Computed values

Compound	System	Functional	Result
isolated neutral Sc–Ga atom pair	lowest state identified, negative values mean the gallium end is negative	scalar-relativistic r²SCAN	dipole moment at a separation of 0.2 Å 0.89 D; dipole moment at a separation of 0.25 Å -0.65 D; dipole moment at a separation of 0.3 Å -1.47 D; dipole moment at a separation of 0.35 Å -2.82 D; dipole moment at a separation of 0.4 Å -4.10 D; dipole moment at a separation of 0.45 Å -1.12 D
gaseous Ru(CH2CHCHCH2)(CO)3	-	PBE0-D3(BJ)	total dipole moment 2.21 D; HOMO energy level -6.74 eV; calculated ΔE_HOMO-LUMO 5.92 eV; zero-point energy, E_ZPE 300.1 kJ mol⁻¹; standard molar entropy S°_m(298 K) 438 J/(mol K)
gaseous HfMeF3	name: trifluoro(methyl)hafnium	ωB97M-V without VV10//ωB97X-D3(BJ)	permanent dipole moment 1.03 D
gaseous SrI2	name: strontium diiodide	ωB97M-V without VV10//ωB97X-D3(BJ)	permanent dipole moment 0.08 D
gaseous TaCl5(thf)	thf: tetrahydrofuran	PBE0-D3(BJ)	permanent dipole moment 6.20 D; HOMO energy level -8.30 eV; calculated E_gap (HOMO-LUMO) 5.18 eV; E_ZPVE 331.8 kJ mol⁻¹; absolute entropy at 298 K (standard state) 520 J/(mol K); harmonic vibrational frequency of the most intense IR band 352 cm^-1
gaseous NbI5	name: niobium pentaiodide	ωB97M-V without VV10//ωB97X-D3(BJ)	permanent dipole moment 0.02 D
gaseous Hf(NMe2)4(AsH3)	-	PBE0-D3(BJ)	permanent dipole moment 0.16 D; HOMO energy level -5.81 eV; calculated E_gap (HOMO-LUMO) 5.42 eV; E_ZPVE 913.6 kJ mol⁻¹; absolute entropy at 298 K (standard state) 720 J/(mol K); harmonic vibrational frequency of the most intense IR band 989 cm^-1
gaseous Cu(iPrCp)2	-	PBE0-D3(BJ)	permanent dipole moment 0.68 D; HOMO energy level -5.43 eV; calculated E_gap (HOMO-LUMO) 2.58 eV; E_ZPVE 878.9 kJ mol⁻¹; absolute entropy at 298 K (standard state) 577 J/(mol K); harmonic vibrational frequency of the most intense IR band 1383 cm^-1